Task: estimate the r²SCAN+rVV10 result for the reaction Ga-O + H2 → Ga-H + H-O of one molecule with one Ga-O bond in a-InGaZnO<sub>4</sub> (at one 2.01 Å bond picked as typical, with the attacked Ga bonded to 5 O, and the leaving O to 2 Ga and 2 Zn at angles of 89°, 106° and 126° to the bond, in the product) (remark: a learned potential made the glass; other bonds change too; reducing the cations instead may be far more favourable).
Answer: r(Ga_attacked–O_leaving) 3.44 angstrom, distance between the attacked Ga and the attacking H of the molecule 1.63 angstrom, attacking hydrogen–transferred hydrogen separation 1.23 angstrom and distance between the leaving O and the transferred H 0.99 angstrom